DFT results

According to HSE06, Ta₂FePdSn₂ (I4̄2d) has a theoretical E_gap of 1.0 eV.
According to HSE06, Rb₃LiPa₂S₆ (C2/m) has a theoretical E_gap of 2.2 eV.
According to HSE06, Pd₅Te₆ (C2/m) has a theoretical E_gap of 0.0 eV.
According to HSE06, RaHf(PO₄)₂ (C2/m) has a theoretical E_gap of 6.7 eV.
According to HSE06, zircon-type TmPO₄ (remark: 4f levels left out) has a theoretical E_gap of 8.1 eV.
According to HSE06, Ag₃MnF₈ (R3̄) has a theoretical E_gap of 0.0 eV.
At the HSE06 level, TaCo4Au (F-43m) shows a theoretical E_gap of 0.0 eV.
According to HSE06, orthorhombic CsPbBr₃ has a theoretical E_gap of 3.7 eV.